Simulation summary

Task: estimate the DFT-PBEsol result for ordered Mg₀.₅Zn₀.₅O [No. 8] ((001) biaxial strain, ε = -3%) (remark: doubtful).
Answer: mh* (harmonic average over directions) 0.876 m_e

Q: What does DFT-PBE give for In₂PO₅ [No. 2] (-1.5% biaxial strain in (001), no Poisson relaxation)?
A: The mh* (harmonic average over directions) is 2.117 m_e.

Q: What does GLLB-SC give for orthorhombic tridymite (SiO2) [C2221] (+3% uniaxial strain along [010], other dimensions held) (remark: doubtful)?
A: The mh* (harmonic average over directions) is 4.577 m_e.

Task: estimate the GLLB-SC result for CuPt-ordered GaP₀.₅As₀.₅ ((0001) biaxial strain, ε = +1.5%).
Answer: mh* (harmonic average over directions) 0.141 m_e

Q: What does DFT-r2SCAN give for HfSiO₄ (hafnium silicate) [No. 109]?
A: The mh* (harmonic average over directions) is 1.728 m_e.

Q: What does DFT-r2SCAN give for W₂MoO₉ [No. 164] (uniaxially strained by +1.6% along [0001]) (remark: doubtful)?
A: The mh* (harmonic average over directions) is 1.685 m_e.

Task: estimate the DFT-PBE result for Li₂CO₃ (lithium carbonate) [No. 194] (remark: doubtful).
Answer: mh* (harmonic average over directions) 1.570 m_e

Q: What does DFT-PBE give for BaMgC2O6 [R-3m] (+0.75% biaxial strain in the (10-10) plane)?
A: The mh* (harmonic average over directions) is 1.873 m_e, the energy relative to the unstrained structure is 0.456 meV atom⁻¹ and the avg. in-plane stress (+ = tension) is 0.999 GPa.

Q: What does DFT-PBE give for ordered PbTi₀.₅Hf₀.₅O₃ [No. 38] (under 3 GPa)?
A: The mh* (harmonic average over directions) is 0.523 m_e.

Q: What does DFT-PBE give for a two-dimensional structure of InSe (indium monoselenide)?
A: The mh* (harmonic average over directions) is 3.051 m_e.

Q: What does DFT-PBEsol give for Al₃PAs₂ [No. 44] (uniaxially strained by +2% along [010])?
A: The mh* (harmonic average over directions) is 0.266 m_e, the energy relative to the unstrained structure is 2.932 meV atom⁻¹ and the longitudinal stress in uniaxial tension (+) or compression (−) is 2.120 GPa.

Q: What does DFT-PBEsol give for Sn3SiO8 [R-3]?
A: The mh* (harmonic average over directions) is 2.218 m_e, the G_VRH is 116.8 GPa, the polycrystalline Young's modulus (Hill) is 300.4 GPa, the c11 is 417.2 GPa and the c12 is 174.8 GPa.

Q: What does DFT (LDA) give for ordered ZnSe₀.₅Te₀.₅ [No. 156] (remark: doubtful: the gap is so narrow that the bands may be inverted)?
A: The mh* (harmonic average over directions) is 0.142 m_e.

Task: estimate the optB88-vdW result for YPbSbI₂ [No. 187] (remark: doubtful).
Answer: mh* (harmonic average over directions) 1.101 m_e

Task: estimate the GFN1-xTB (tight binding) result for ordered W₀.₅Mo₀.₅S₀.₂₅Se₁.₇₅ [No. 8].
Answer: mh* (harmonic average over directions) 0.675 m_e

Task: estimate the DFT-PBE result for ordered PbZr₀.₅Ti₀.₅O₃ [No. 123] (P4/mmm symmetry prior to optimization).
Answer: mh* (harmonic average over directions) 0.457 m_e, G_VRH 83.30 GPa, polycrystalline Young's modulus (Hill) 213.6 GPa, c11 276.1 GPa and c12 117.8 GPa
In the lab, PbZr0.5Ti0.5O3 (alloy) shows a shear modulus of 30 GPa (ceramic, sample possibly porous).